Within ωB97M-V//ωB97X-D3(BJ), gaseous OsI3 (name: osmium triiodide) is found to have an Os 5d character of the excess-electron orbital in the relaxed anion of 86 %, an Os 6s character of the excess-electron orbital in the relaxed anion of 14 % and an RMS orbital radius of the additional electron in the relaxed negative ion of 1.3 Å.
Within DD-PBE0, F occupying the oxygen site in amorphous 4:2:3 In-Ga-Zn oxide (oxygen position formerly bound to gallium (1.80 Å), zinc (1.89 Å) and indium (2.14 Å)) (remark: a learned potential made the glass; not checked against measurements; one site in one model; the ion has left its site, so it's more like an interstitial near a neutral vacancy) is found to have a (−/+) defect level below the bottom of the conduction band of -0.31 eV.
Within vdW-DF2, TDMAH adsorbed on clean Pd(111) (coverage 0.95 × 10¹⁴ cm⁻², molecular state) (remark: the same calculation in r2SCAN+rVV10 missed its lab check) is found to have an adsorption energy (negative if bound) of -1.93 eV.
The reaction SiH3Me → SiH2Me* + H* (SiH3Me = methylsilane) on a-Al2O3 slab with 7.2 surface OH per nm² (1.11 nm² of surface per supercell) was studied in ωB97M-V//r²SCAN+rVV10 (remark: r2SCAN+rVV10 missed its lab check on barriers; one patch of a glass that a learned potential made; the slab has a lower form), where its ETS relative to the separated reactants equals 0.52 eV.
Reacted H2S (split into SH (on Ga) and H (on N)) on bare GaN(10-10) (coverage 1.01 per nm²) was studied in r²SCAN on r²SCAN+rVV10 geometries (remark: other products may be lower), where its change in vacuum level on adsorption (after minus before) equals 0.21 eV.
A Cl atom (in Cl3Hf; bonded to Hf; one of 3 alike) of the adsorbed product of the step Si-H* + HfCl4 → Si-HfCl3* + HCl on H–Si(100)(2×1) with one Si–H bond per dimer atom (adsorbed at a surface density of 0.85 × 10¹⁴ per cm²) was studied in r²SCAN on r²SCAN+rVV10 geometries (remark: the product may have lower forms), where its ground-state q_Bader(Cl) equals -0.59 e and its range (max − min) of Cl 2p3/2 shifts over like atoms in the initial-state approximation equals 0.07 eV.
P segregated at the fcc Ir Σ5 (310)[001] symmetric tilt GB (number of solute atoms per unit GB area = 1.07 nm⁻²) was studied in r²SCAN (remark: this method missed its lab check), where its min. E_seg, E(most stable segregation site) − E(most stable site in bulk Ir) equals -2.36 eV.
Within r²SCAN, an O atom (bonded to 1 In and 2 Zn; to 2 In and 2 Zn without the defect; 2.49 Å from the defect) at an O vacancy holding one H (charge -1; as H on metal; the missing O was bonded to 1 Ga and 2 Zn; nearest metals Ga at 1.9 Å, Zn at 2.0 Å, Zn at 2.5 Å, Zn at 3.5 Å and Zn at 3.6 Å) in a-In–Ga–Zn–O with cation ratio In:Ga:Zn = 1:1:4 (remark: not checked against measurements; a learned potential made the glass; metals trap two of the electrons, and in HSE06 such forms are almost never as stable as charge +1; includes a lasting rearrangement of the glass; without the cell's charged background, about 0.2 eV higher per unit of positive charge; with the core hole its sign may differ) is found to have an O 1s binding energy shift in the initial-state approximation, relative to the O mean in the pristine film of 0.12 eV and a change in the atom's initial-state O 1s binding energy on introducing the defect of 0.01 eV.
Within rev-vdW-DF2//r²SCAN+rVV10, the etch step (*O)3SiF + H2S(g) → (*O)2SiF(SH) + *OH (H2S breaking the Si-O back bond) on α-cristobalite SiO2(101) surface with 4.9 single silanols/nm² (simulation box with 1.63 nm² in-plane area) (remark: not checked against measurements) is found to have an E_ads = E(surface + reactant) − E(surface) − E(reactant) of -0.47 eV, a reaction energy from separated reactants to product of 1.13 eV and a reaction energy at the most favourable site found (product relative to separated reactants) of 0.34 eV.
Within a collision-limit estimate on r²SCAN-D4//PBE0-D3(BJ), the gas-phase reaction Fe(dmap)2 → Fe(dmap) + dmap (dmap: 1-dimethylamino-2-propoxo) (remark: not checked against measurements; the functionals disagree widely; a ground state's spin is unsure) is found to have a log10 of an upper bound on the high-pressure rate constant in s⁻¹ at 200 °C of -25.8, a log10 of an upper bound on the high-pressure rate constant in s⁻¹ at 300 °C of -17.6 and a log10 of an upper bound on the high-pressure rate constant in s⁻¹ at 400 °C of -11.8.
Within scalar-relativistic ωB97M-V, an isolated pair of neutral Ru and Au atoms (lowest electronic state found, head-on collision, by centre-of-mass energy) (remark: not checked against measurements) is found to have a r_min at 1 eV of 1.995 Å, a r_min at 3 eV of 1.896 Å, a r_min at 10 eV of 1.706 Å, a r_min at 30 eV of 1.476 Å, a r_min at 100 eV of 1.207 Å and a r_min at 300 eV of 0.972 Å.
Within harmonic transition-state theory on rev-vdW-DF2, *Mo(N(CH3)2)4 → *Mo(CH3NCH2)(N(CH3)2)3 + *H over Si/Mo(110) (Si precoverage 14.3 atoms/nm²) (slab area 1.75 × 10⁻¹⁴ cm² per cell) (remark: this method missed its lab check on clean surfaces' barriers) is found to have a log10 of the reaction probability per gas-surface collision at 300 °C of 0.0.